r2SCAN+rVV10 predicts that NO on hydroxylated h-La2O3(0001) (10.0 OH/nm²) (0.83 intact molecules per nm²) (remark: one of several forms of this termination; the surface is metastable, as it has a lower form) has a shortest bond from adsorbate N to surface La of 2.88 Å and a largest-magnitude change in N-O bond length on adsorption (signed) of 0.009 Å.